Calculated properties

rubidium manganese chloride (RbMnCl3) (P4/mbm), UUD spin structure
functional: HSE06 hybrid DFT
largest atomic spin magnetic moment: 4.579 μB
E − E(FM start): -19.16 meV per Mn atom
lab value: RbMnCl3 (phase not stated): ordered moment 4.2 μB (for Mn, 4.2 K, from (102) magnetic line, neutron diffraction)